DFT results

formula & space group & system & theory & superconducting temperature by isotropic Eliashberg theory [K] & superconducting temperature by anisotropic Eliashberg theory in r2SCAN, with any correction for spin-orbit coupling [K] & electron-phonon coupling λ & logarithmic mean energy of the phonons that couple in r2SCAN, with any correction for spin-orbit coupling [meV] & Sommerfeld coefficient γ in r2SCAN, with any correction for spin-orbit coupling [mJ/(mol K²)] & London penetration depth without defects in r2SCAN, with any correction for spin-orbit coupling [nm] \\
\hline
TiTaCN & P4/mmm & spin-orbit: if heavy & Eliashberg theory (on r²SCAN's linear response, with PBEsol's spin-orbit correction) & 13.4 & 13.9 & 0.92 & 24.5 & 6.56 & 36 \\